{"compound": "zincblende GeSi", "space_group": "#216", "system": "gold-on-silicon substitution, an ordered alloy, charge 0, spin 1/2, about Cs symmetry, nucleus: Si with 4 Ge at 2.35 to 2.40 Å, 4.78 Å from the atom with the most spin", "method": "PBEsol on HSE06 geometries", "remark": "not the lowest state that a search found; the ground state is unsure; sensitive to the k-mesh; rough, as it's sensitive to the k-mesh; the isotropic part lacks core polarization", "²⁹Si Fermi contact term [MHz]": 1.96, "anisotropic ²⁹Si hyperfine constant b (A∥ = a + 2b) [MHz]": 0.43}
{"compound": "the reaction Al(N(CH3)2)2(EtCp)* → Al(N(CH3)2)2* + (EtCp)* on Al-terminated NiAl(100)", "method": "harmonic transition-state theory on RPBE//rev-vdW-DF2", "remark": "an adsorbate's ring lies on the surface, and has nearly left its metal; the barrier may be far too high, as the path may not begin at the reactant's lowest pose; an earlier saddle may be higher; no saddle was found on the path", "log10(kf/s⁻¹) at 200 °C": 13.0, "log10(kf/s⁻¹) at 300 °C": 13.1, "log10(kf/s⁻¹) at 400 °C": 13.1}
{"compound": "amorphous In-Zn oxide (In:Zn = 1:5)", "system": "O atom (neighbours Zn at 1.94 Å (which has 4 O), Zn at 1.94 Å (4 O), In at 2.06 Å (5 O)), defect-free, quenched sample 6", "method": "r²SCAN ΔSCF", "remark": "not checked against measurements; a learned potential made the glass", "O 1s chemical shift in binding energy, referenced to the average of all O sites in the defect-free film [eV]": -0.20}
{"compound": "bare monoclinic-phase ZrO2 (-111) substrate", "system": "I atom (in I3Ti; bonded to Ti, and to 2 Zr of the surface) of reacted TiI4 (split into I3Ti (on O and Zr) and I (on Zr)), 0.75 nm⁻² coverage", "method": "r²SCAN+rVV10", "remark": "other products may be lower", "bonded I–Ti distance [Å]": 2.94, "min. I-Zr bond length (to surface) [Å]": 3.19, "maximum bond length r_max(I–Zr_surf) [Å]": 3.33, "Δz above the uppermost heavy atom of the adsorbate-free surface [Å]": 1.5}
{"compound": "wurtzite ZnO(10-10) face after fluorination to 11.9 F atoms per nm²", "system": "surface F atom (bonded to Zn, and to Al of the adsorbate; 0.1 Å below the adsorbate-free surface's top heavy atom) beside reacted AlMe2Cl (split into C2H6Al (on F, O and Zn) and Cl (on Zn)), 0.75 nm⁻² coverage", "method": "r²SCAN on r²SCAN+rVV10 geometries", "remark": "the surface is metastable, as it has a lower form; other products may be lower", "Bader charge on F in the ground state [e]": -0.84, "Q_Bader of F (final state, incl. core-hole charge) [e]": -0.05}
{"compound": "Hf(NMe2)4 adsorbed on bare zinc-blende ZnS(110)", "system": "molecularly adsorbed at 0.82 per nm²", "method": "ωB97M-V//r²SCAN+rVV10", "remark": "the same calculation in r2SCAN+rVV10 missed its lab check", "adsorption energy (negative if bound) [eV]": -2.10}
{"compound": "slab model of the monoclinic Hf0.5Zr0.5O2 (-111) surface (P21/c, free-standing, 6 cation layers)", "system": "Hf and Zr in alternate planes, with 2 H2O taken up on each face, doped with 1 La for Hf and 1 interstitial H per 44 Å² cell, dopants in the middle layers", "method": "r²SCAN+rVV10", "remark": "not checked against measurements", "site-averaged lanthanum effective coordination number": 6.7, "mean lanthanum bond length ⟨d⟩ [Å]": 2.366, "average Bader charge on the lanthanum atoms [e]": 2.14, "shortest interatomic distance between La and H [Å]": 3.84, "average change in host bond vectors far from the dopant sites [Å]": 0.05}
{"compound": "first transition state in the aqueous cleavage of the Si-Cl bond of Si(SiH3)3-Cl (a cluster model of silicon after a halogen's etch) by water", "system": "4 further explicit waters, in pure water, associative path; at this point: Si-O forms", "method": "ωB97M-V/SMD//B3LYP-D4", "WBI(Si–Cl_leaving)": 0.55, "IAO-derived charge of the silicon center [e]": 0.28, "IAO-derived partial atomic charge on the Cl being displaced [e]": -0.54, "Wiberg bond order (WBO) of the forming silicon–oxygen bond": 0.25}